Q: What does transition-state theory on r2SCAN+rVV10 give for the reaction HfCl4 → HfCl3* + Cl* at a full inhibitor layer of 3-hexyne (bound by hexyne + H* → C6H11*; 2.8 per nm²) on wurtzite CoO(0001) with 5.7 bridging OH per nm² (a model of native cobalt oxide) (1.40 nm² cell, gas at 10 Pa) (remark: not checked against measurements; from a constrained structure, not a true saddle; in the adsorbed product the ligand only bridges to the surface; the product can fall back, so it assumes a further step that takes 1 s; the top may be a constrained point on the way into the layer; the top of the way in, as none of the reaction's own was located; with estimated vibrations)?
A: The log10(r_net / s⁻¹) per site at 150 °C, competing reactions neglected is -6.2, the log10(r_net / s⁻¹) per site at 250 °C, competing reactions neglected is -7.5 and the log10(r_net / s⁻¹) per site at 350 °C, competing reactions neglected is -8.3.